Calculated properties

compound & symmetry & method & result \\
\hline
CdCaP$_2$O$_7$ & P$\bar{1}$, triclinic & HSE & calculated minimum vertical gap between the valence and conduction bands 5.90 eV; calculated band gap with SOC 5.74 eV \\
intermetallic SrAg$_2$GaSn & Imm2, orthorhombic & r²SCAN & density of states at the Fermi energy including spin-orbit interaction 0.49 per eV per atom \\
Li$_2$Cs$_2$GeO$_4$ & P$\bar{1}$, triclinic & r²SCAN & average QTAIM charge of Cs 0.83 e; average QTAIM charge of Li 0.89 e; average QTAIM charge of Ge 2.34 e; average QTAIM charge of O -1.45 e \\
intermetallic Ni$_2$ZnGa & P4/mmm, tetragonal & r²SCAN & modulus of the zinc nuclear quadrupole coupling e²Qq/h 3.49 MHz; frequency of the uppermost Zn NQR line 1.05 MHz; electric field gradient (EFG) V$_{zz}$ at gallium nuclei 1.08 ×10²¹ V/m²; EFG asymmetry parameter η at the Ga site 0.00; modulus of the gallium nuclear quadrupole coupling e²Qq/h 4.48 MHz; frequency of the uppermost Ga NQR line 2.24 MHz \\
Y2PdZn7 & P-4m2 & r²SCAN & cell volume per atom 17.7 Å³ per atom \\
Ca2SnN & Cmcm & r²SCAN & enthalpy of formation -0.87 eV per atom \\
Co$_2$YB$_2$C & I4/mmm, tetragonal & r²SCAN & resistivity × MFP, worst axis 22.4 ×10⁻¹⁶ Ω m² \\
yttrium zinc titanium oxide (Y$_2$ZnTiO$_6$) & R3, rhombohedral & r2SCAN + SOC & hole-band spin splitting 6 meV; SOC-induced conduction-band spin splitting 2 meV \\
neodymium cobalt platinum oxide (Nd$_2$CoPtO$_6$) & P2$_1$/c, monoclinic & r2SCAN+U shifted to the HSE06 gap & n(589 nm) for E ⊥ bc 2.39; refractive index along the c axis at 589 nm 2.41; refractive index n along [010] at λ = 589 nm 2.44 \\
CaAgBi2 & P4/nmm & r2SCAN+rVV10 & real dielectric function ε$_1$(633 nm) -7.0; ε″(633 nm) 5.8 \\
intermetallic Sr$_3$Ca$_{12}$Mg & P4/mmm, tetragonal & r²SCAN & average QTAIM charge of Sr 0.87 e; average QTAIM charge of Ca 0.00 e; average QTAIM charge of Mg -2.60 e \\
intermetallic HfZrNb$_2$Sn$_2$ & I4mm, tetragonal & r²SCAN & density of states at the Fermi energy including spin-orbit interaction 0.47 per eV per atom \\
C$_{24}$H$_{42}$As$_2$Cl$_2$Pt & P$\bar{1}$, triclinic & r2SCAN+rVV10 & B/G ratio 2.62; P-wave velocity V$_P$ 3.06 km s⁻¹; transverse elastic wave velocity v$_t$ 1.54 km s⁻¹; Debye velocity 1.73 km s⁻¹; characteristic Debye temperature Θ 244 K; minimum lattice thermal conductivity 0.77 W m-1 K-1 \\
Ag$_2$BaSiSe$_3$S & P1, triclinic & r2SCAN+rVV10 shifted to the HSE06 gap & refractive index extrapolated to infinite wavelength 2.52; electronic part of the relative permittivity (ε$_{el}$) 6.33; real part of the complex refractive index at 589 nm 2.70; birefringence Δn at long wavelengths 0.155; birefringence (λ = 589 nm) 0.205; absorption threshold for vertical transitions at α = 1 μm⁻¹ 2.73 eV \\
barium copper molybdenum oxide (Ba$_2$CuMoO$_6$) & C2, monoclinic & r2SCAN+U & average QTAIM charge of Ba 1.63 e; average QTAIM charge of Cu 1.19 e; average QTAIM charge of Mo 2.86 e; average QTAIM charge of O -1.22 e \\
hafnium iron boride (HfFe$_2$B$_2$) & I4/mmm, tetragonal & r²SCAN & G 145 GPa; Young's modulus E 359 GPa; transverse contraction ratio 0.24; theoretical density 9.90 g cm⁻³; K 231 GPa; A$_U$ 1.6 \\